LaAg3Al (Cm) by DFT-PBEsol => Al-site bond length averaged over the 5 nearest neighbours 2.701 angstrom
BaLaAg2Zn2 (P-3m1) by DFT-PBEsol (remark: without LO-TO splitting) => highest-frequency Γ mode without LO–TO splitting 150 cm^-1
hexagonal LiO (P63/mmc) by PET-MAD-S 1.6 (machine-learned potential) => mean phonon thermal conductivity κ$_{ph}$ at a temperature of 300 K 6.853 W m-1 K-1, lattice thermal conductivity perpendicular to the c axis at 300 K 7.420 W m-1 K-1, phonon thermal conductivity along the c-axis at 300 K 5.719 W m-1 K-1, Tr(κ$_L$)/3 at 300 K with zero isotopic mass variance 6.933 W m-1 K-1
Sn$_2$ClF$_5$ (I4mm) by DFT (LDA) => formation energy -2.34 eV atom⁻¹
Be$_2$Br$_3$I (Cm) by PET-MAD-S 1.6+D3(BJ) (machine-learned potential) => atomic volume 28.8 A^3/atom
Pd$_3$CuGa$_2$ (P4/mmm) by DFT-r2SCAN => near-Fermi-level density of states (DOS, window half-width ≈ 0.2 eV) 0.345 states/eV per atom, direction-averaged Drude plasma frequency 6.779 eV, in-plane Drude plasma frequency 7.488 eV, intraband plasma frequency ω$_p$ (E ∥ c) 5.073 eV, ρ × λ (directional average) 9.712 10⁻¹⁶ Ω m², ρ$_{0λ}$ within the basal plane 7.933 10⁻¹⁶ Ω m²
CuTiGe (I4/mmm) by DFT-HSE06 => atomic volume 14.5 A^3/atom
ScHfRhZn (P4mm) by MN15-L (remark: doubtful) => near-Fermi-level density of states (DOS, window half-width ≈ 0.2 eV) 0.759 states/eV per atom, mean carrier speed at the Fermi energy 3.128 10⁵ m/s
Zr8AlIn (P4/m) by TM => near-Fermi-level density of states (DOS, window half-width ≈ 0.2 eV) 1.126 states/eV per atom
Na$_2$YInI$_6$ (R3) by DFT-r2SCAN => atomic volume 41.4 A^3/atom
Ca$_6$AlPbO$_2$ (Fm$\bar{3}$m) by DFT-HSE06 => formation energy -1.43 eV atom⁻¹
CuAl$_5$ (Pmmm) by DFT-HSE06 => near-Fermi-level density of states (DOS, window half-width ≈ 0.2 eV) 0.293 states/eV per atom
TaRuN (P4/nmm) by DFT (LDA) => atomic volume 11.5 A^3/atom
Sr$_2$AuAs (Fm$\bar{3}$m), with the lattice vectors of Ca$_2$AuAs by DFT-r2SCAN (remark: without LO-TO splitting) => highest-frequency Γ mode without LO–TO splitting 161 cm^-1
B2NP (P-4m2), at 4 GPa by DFT-HSE06 => calculated energy band gap 1.40 eV
tetragonal ordered Ti$_{0.5}$Hf$_{0.5}$Ga$_{3}$ (P4/mmm, no. 123) by DFT (LDA) => formation energy -0.40 eV atom⁻¹